DFT results

| compound | space group | method | remark | ΔH_mix relative to AlAs (F-43m) and AlP (F-43m) [meV/atom] |
|---|---|---|---|---|
| Al2 As1 P1 | P-4m2, No. 115 | B3LYP | doubtful: it includes the strain energy of another functional's geometry | 8.444 |
| Al4 As3 P1 | P-43m, No. 215 | B3LYP | doubtful: it includes the strain energy of another functional's geometry | 6.177 |
| Al4 As1 P3 | P-43m, No. 215 | DFT-PBEsol | doubtful: it includes the strain energy of another functional's geometry | 4.929 |